DFT results

NH3 adsorbed on chlorinated α-Al2O3(0001), with 5.1 terminal Cl and 5.1 bridging OH per nm², adsorbed without dissociation, 0.73/nm² | HSE06-D3//r2SCAN+rVV10 (remark: not checked against measurements; at best metastable, as a reacted form is lower in r2SCAN+rVV10) | electronic adsorption energy ΔE<sub>ads</sub>, exothermic negative: -0.99 eV
SiH3(NMe2) adsorbed on amorphous SiO2 with 4.1 Si-CH3 per nm², adsorbed without dissociation, 0.69/nm² | ωB97M-V//r2SCAN+rVV10 (remark: not checked against measurements; one small patch, and a learned potential made the glass) | electronic adsorption energy ΔE<sub>ads</sub>, exothermic negative: -0.58 eV